{"formula": "Ba2La3Zn4", "sg": "I4/mmm, No. 139", "xc": "r2SCAN+rVV10", "shear modulus [GPa]": 15, "E [GPa]": 38}
{"formula": "KSbTe2", "sg": "R-3m, No. 166", "xc": "r2SCAN meta-GGA", "shear modulus [GPa]": 17, "E [GPa]": 43}